Simulation summary

crystal, symmetry, case, functional, remark, surface energy [J/m²]
MgB4O6F2, P41212, (001) surface, r2SCAN+rVV10, -, 0.81
Mn5SiO12(3 1 0) slab, "Cmmm, no. 65", -, r²SCAN, -, 1.43
rock-salt silver bromide(2 1 1) slab, "Fm-3m, no. 225", -, r²SCAN, -, 0.24
Mn2B5(1 1 -1) slab, "C2/m, no. 12", non-spin-polarized, GGA-PBEsol, -, 2.94
YNi2Al3, P6/mmm, "(11-21) surface, no spin", r²SCAN, -, 1.87
Co2ZnGe(10-10) slab, "P-6m2, no. 187", -, r²SCAN, -, 0.96
ε-niobium nitride(10-12) slab, -, -, r²SCAN, -, 1.68
Ni9Ge(1 0 0) slab, "P4/mmm, no. 123", -, r²SCAN, -, 2.39
Mn4CoGa, P42/mmc, (100) surface, r²SCAN, -, 1.69
Al2Ge2TeSe(0001) slab, "R3m, no. 160", -, r2SCAN+rVV10, -, 0.12
KLiLa5MoTc4O18(1 0 0) slab, "P1, no. 1", -, r²SCAN, may be polar, 1.37
Co3Ga(1 0 1) slab, "P4/mmm, no. 123", -, r²SCAN, -, 2.11
K3SnTe3(0 1 0) slab, "C2/m, no. 12", -, r²SCAN, -, 0.17
Ni3Pd4Ag, P4/mmm, (001) surface, r²SCAN, -, 1.31
HfNbMn3Zn, P63mc, (10-13) surface, r²SCAN, -, 2.15
BeAlBO4(1 1 1) slab, "Pc, no. 7", -, r²SCAN, may be polar, 1.41
CoNi3Si8(1 0 0) slab, "Pm-3m, no. 221", non-spin-polarized, r²SCAN, -, 1.95
C9S, C2/m, (100) surface, r2SCAN+rVV10, -, 0.18
Zn3Fe2SiS8, Pc, (010) surface, r²SCAN, -, 0.30
β-tellurium dioxide(0 0 1) slab, "Pbca, no. 61", -, r2SCAN+D4, -, 0.21
luzonite Ga3AlAs4(1 1 0) slab, -, -, r²SCAN, -, 0.75
CuFeF6(10-11) slab, "R32, no. 155", -, r2SCAN+U, may be polar, 0.93
CoRhIn2(2 1 0) slab, "Fm-3m, no. 225", -, r²SCAN, -, 1.49
Mn4Pd(1 0 0) slab, "I4/m, no. 87", -, r²SCAN, -, 1.66
iron(II) oxide (FeO), "P42/mmc, no. 131", (1 0 1)-oriented surface, r²SCAN, -, 0.62
Fe2VSi(3 3 1) slab, "Fm-3m, no. 225", -, r²SCAN, -, 2.63
aluminum arsenate (AlAsO4), "I-4, no. 82", (1 0 0)-oriented surface, r2SCAN+rVV10, -, 1.07
CeMnFeB6(1 1 -1) slab, "C2/m, no. 12", -, r²SCAN, -, 2.08
tricalcium silicate (Ca3SiO5), "P63mc, no. 186", (10-11)-oriented surface, r²SCAN, may be polar, 1.22
SrBeI4(1 1 0) slab, "I41/a, no. 88", -, r²SCAN, -, 0.12
chalcopyrite zinc germanium phosphide(1 0 0) slab, -, -, r²SCAN, -, 0.98
Cs2SrCdI6(11-20) slab, "P-3m1, no. 164", -, r2SCAN+rVV10, -, 0.16